YWC2 (Pnma), (1 0 0) face, C-terminated, with C and YW beneath | r²SCAN | WF: 4.12 eV
LiGaGe (P6_3mc), (10-10) face, GaGe-terminated, with GaGe beneath | r²SCAN | WF: 5.02 eV
TaCrP (Pnma), (0 0 1) face, Ta-terminated, with P beneath | r²SCAN | WF: 4.15 eV
Nb3Au2 (I4/mmm), (1 0 3) face, terminated by half a plane of Nb, with Nb and Au beneath | r²SCAN | WF: 3.86 eV
YCr6Ge6 (Amm2), (0 1 1) face, terminated by 2 Ge, with Y beneath | r²SCAN | WF: 3.84 eV
cubic TiC, (1 1 0) face, TiC-terminated, with TiC beneath | r²SCAN | WF: 3.94 eV; vs lab value: work function = 3.7 eV ((110) face)
Mn2Sb3Te (Pm), (1 0 1) face, Sb-terminated, with 2 Mn, Sb and Sb beneath | r²SCAN | WF: 4.46 eV
Mg2NiIr5B2 (P4/mbm), (1 0 0) face, Mg-terminated, with Ir beneath | r²SCAN | WF: 4.55 eV
Ba2YCu2CoO7 (Pmmm), (0 1 1) face, CuO-terminated, with Ba beneath | r²SCAN | WF: 3.17 eV
Th6Mg23 (Fm-3m), (111) surface, ending in Mg over 4 Mg | r²SCAN | WF: 3.57 eV
Sr2Rh4Sn3Sb (P-4m2), (1 0 1) face, RhSb-terminated, with RhSn beneath | r²SCAN | WF: 4.73 eV
Sr5Ge3 (I4/mcm), (001) surface, ending in half a plane of Ge over 2 Sr | r²SCAN | WF: 3.55 eV
Y3ScAl4 (P4/mmm), (101) surface, ending in Al over Y and Al | r²SCAN | WF: 3.48 eV
ZrAu2 (I4/mmm), (1 1 0) face, ZrAu2-terminated, with ZrAu2 beneath | r²SCAN | WF: 4.39 eV
Ti2GaC MAX phase, (10-10) face, Ti2Ga-terminated, with 2 C beneath | r²SCAN | WF: 3.64 eV
Co2ZrAl (Fm-3m), (1 1 1) face, terminated by half a plane of Zr, with Co beneath | r²SCAN | WF: 3.01 eV
NbCuGa2 (P4/mmm), (0 0 1) face, NbCu-terminated, with 2 Ga beneath | r²SCAN | WF: 4.16 eV
Y3Ag2Au (P4/mmm), (0 0 1) face, Ag-terminated, with Y beneath | r²SCAN | WF: 4.03 eV
Bi2FeO6 (P42/mnm), (101) surface, ending in O over BiO and BiO | r²SCAN | WF: 5.88 eV
Ta2V2C3 (C2/m), (1 0 0) face, C-terminated, with Ta beneath | r²SCAN | WF: 5.66 eV
Y3Pt2Si2 (Cmcm), (0 0 1) face, Y-terminated, with Si beneath | r²SCAN | WF: 3.10 eV
Y4CN (Imma), (101) surface, ending in N over 3 Y | r²SCAN | WF: 3.80 eV
Co2AlB2 (Cmmm), (1 1 1) face, B-terminated, with Co beneath | r²SCAN | WF: 4.98 eV
SrMg4Pd (Pmma), (100) surface, ending in Mg over SrMgPd | r²SCAN | WF: 3.25 eV